Computed values

formula	case	theory	remark	parent bulk phase energy with the monoclinic (P21/c) bulk set to zero [meV per cation]
a free-standing (112) film of 4 cation layers cut from tetragonal (P42/nmc) HfO2	indexed on a 3.6 × 3.6 × 5.2 Å cell, bare	one-shot HSE06 on r2SCAN+rVV10 orbitals and geometries	not checked against measurements	155.5
free-standing (111) slab of polar orthorhombic (Pca21) ZrO2 with 5 cation layers	c as the polar axis, uptake of 3 HCl per surface in a 46 Å² cell	r2SCAN+rVV10	not checked against measurements	34.8
freestanding Hf0.5Zr0.5O2 membrane with (110) faces and 6 cation layers, derived from the tetragonal P42/nmc polymorph	3.6 x 3.6 x 5.2 Å reference cell for hkl, interleaved Hf and Zr planes, top and bottom surfaces each with 1 H2O adsorbed per 26 Å² cell	PBEsol on r2SCAN+rVV10 geometries	not checked against measurements	106.6